Calculated properties

| Compound | Symmetry | System | Functional | Film thickness required to reach an optical density of 3 at 193 nm [nm] | Thin-film refractive index (n) at λ = 193 nm | 193 nm k value of the film |
|---|---|---|---|---|---|---|
| ScPtIn | P-62m | gap: HSE06 | r²SCAN, with independent particles | 54 | 1.30 | 2.03 |
| double perovskite Ca2FeOsO6 | - | gap: G0W0 | r²SCAN with the gap of VASP's G₀W₀@r²SCAN, with independent particles | 181 | 1.95 | 0.58 |
| pyrite-type SiP2 | - | gap: HSE06 | r²SCAN, with independent particles | 31 | 1.45 | 3.41 |
| MgCdSi2As4 | I-4, #82 | gap: own | r²SCAN with the gap of VASP's r²SCAN, with independent particles | 45 | 1.53 | 2.39 |
| HfBi | Cmcm, #63 | gap: HSE06 | r²SCAN, with independent particles | 40 | 1.56 | 2.71 |
| PbHoCuSe3 | Pnma, #62 | gap: HSE06 | r²SCAN+rVV10 with the gap of HSE06, with independent particles | 51 | 1.61 | 2.13 |
| Fe2NiB | Pnma, #62 | gap: HSE06 | r²SCAN, with independent particles | 59 | 1.48 | 1.86 |
| half-Heusler MgPdSb | F-43m | gap: HSE06 | r²SCAN, with independent particles | 71 | 1.33 | 1.55 |
| ZnAl2 | P-3m1, #164 | gap: HSE06 | r²SCAN+D4, with independent particles | 55 | 0.17 | 2.19 |
| Fe8Co2Ge | C2/m, #12 | gap: HSE06 | r²SCAN, with independent particles | 67 | 1.43 | 1.64 |
| YNi4B | P6/mmm, #191 | gap: HSE06 | r²SCAN, with independent particles | 62 | 1.37 | 1.76 |
| PrNi2Sn2 | I4/mmm | gap: HSE06 | r²SCAN+rVV10, with independent particles | 45 | 1.53 | 2.41 |